DFT results

Task: estimate the HSE06 result for rhombohedral Li₂TaNbO₆ in R3 (remark: doubtful: it includes the strain energy of another functional's geometry).
Answer: mixing energy relative to LiNbO₃ and LiTaO₃ in the R-3 structure 1.156 meV atom⁻¹